Task: estimate the PBE result for Y2O2BrCl (P4mm) (remark: doubtful: the cell and its end members may not have kept one structure).
Answer: mixing energy relative to YOCl and YOBr in the P4/nmm structure 3.130 meV/atom